Computed values

Al(C$_2$H$_5$)I on the θ-CuAl$_2$(101) surface terminated by Al and Cu; rev-vdW-DF2; shortest bond from adsorbate Al to surface Cu 2.36 Å; shortest bond from adsorbate Al to surface Al 2.80 Å; shortest bond from adsorbate I to surface Al 2.98 Å; Al-C bond length within the adsorbate 1.97 Å; C-H bond length within the adsorbate 1.10 Å; C-C bond length within the adsorbate 1.53 Å